| compound | symmetry | case | functional | remark | result |
|---|---|---|---|---|---|
| intermetallic NiAl | No. 221 | vacancy-mediated Os diffusion, Ni-substitutional, in a pair with V_Ni, rich limits at Δμ_i = 0 or zero vacancy formation energy, whichever is reached first, without other compounds | optB86b-vdW on r2SCAN geometries | the same calculation in r2SCAN missed its lab check; diffusion in real samples may be far faster | diffusion activation energy at the equilibrium vacancy concentration under Ni-rich conditions 4.67 eV; diffusion activation energy at the equilibrium vacancy concentration under Al-rich conditions 3.61 eV |
| Mo3Si (molybdenum silicide) | No. 223 | vacancy-mediated Cu diffusion, Mo-substitutional, in a pair with V_Mo, rich limits at Δμ_i = 0 or zero vacancy formation energy, whichever is reached first, without other compounds | RPBE on r2SCAN geometries | the same calculation in r2SCAN missed its lab check; an upper bound; diffusion in real samples may be far faster | diffusion activation energy at the equilibrium vacancy concentration under Mo-rich conditions 3.61 eV; diffusion activation energy at the equilibrium vacancy concentration under Si-rich conditions 3.21 eV |
| MoP (molybdenum phosphide) | No. 187 | vacancy-mediated Cr diffusion, Mo-substitutional, in a pair with V_Mo, rich limits at Δμ_i = 0 or zero vacancy formation energy, whichever is reached first, without other compounds | RPBE on r2SCAN geometries | the same calculation in r2SCAN missed its lab check; diffusion in real samples may be far faster | diffusion activation energy at the equilibrium vacancy concentration under Mo-rich conditions 5.84 eV; diffusion activation energy at the equilibrium vacancy concentration under P-rich conditions 4.58 eV |
| intermetallic RuAl | No. 221 | vacancy-mediated Nb diffusion, Nb_Ru + V_Ru start, lowest-energy pair with Nb on the Al site, rich limits from the elemental phases or spontaneous vacancy formation, competing phases ignored | optB86b-vdW on r2SCAN geometries | the same calculation in r2SCAN missed its lab check; an upper bound; diffusion in real samples may be far faster | diffusion activation energy at the equilibrium vacancy concentration under Ru-rich conditions 3.83 eV; diffusion activation energy at the equilibrium vacancy concentration under Al-rich conditions 2.58 eV |
| Al | No. 225 | vacancy-mediated Rh diffusion, on the Al sublattice, in a pair with one Al vacancy | RPBE on r2SCAN geometries | the same calculation in r2SCAN missed its lab check on differences between solutes | E_a for diffusion, equilibrium c_v 1.86 eV; E_a for diffusion at constant c_v 1.31 eV |
| W2C (tungsten carbide) | No. 162 | vacancy-mediated Zr diffusion, W-substitutional, in a pair with V_W, rich limits at Δμ_i = 0 or zero vacancy formation energy, whichever is reached first, without other compounds | RPBE on r2SCAN geometries | the same calculation in r2SCAN missed its lab check; diffusion in real samples may be far faster | diffusion activation energy at the equilibrium vacancy concentration under W-rich conditions 4.36 eV; diffusion activation energy at the equilibrium vacancy concentration under C-rich conditions 4.31 eV |
| intermetallic RuTi | No. 221 | vacancy-mediated Au diffusion, Ru-substitutional, in a pair with V_Ru, rich limits at Δμ_i = 0 or zero vacancy formation energy, whichever is reached first, without other compounds | RPBE on r2SCAN geometries | the same calculation in r2SCAN missed its lab check; an upper bound; diffusion in real samples may be far faster | diffusion activation energy at the equilibrium vacancy concentration under Ru-rich conditions 6.04 eV; diffusion activation energy at the equilibrium vacancy concentration under Ti-rich conditions 4.56 eV |
| NbC | Fm-3m | Hf migration by the vacancy mechanism, on Nb's site, paired with a vacancy of Nb, rich limits set by the pure elements or spontaneous vacancies, ignoring other compounds | optB86b-vdW on r2SCAN geometries | the same calculation in r2SCAN missed its lab check; diffusion in real samples may be far faster | diffusion activation energy at the equilibrium vacancy concentration under Nb-rich conditions 8.80 eV; diffusion activation energy at the equilibrium vacancy concentration under C-rich conditions 8.68 eV |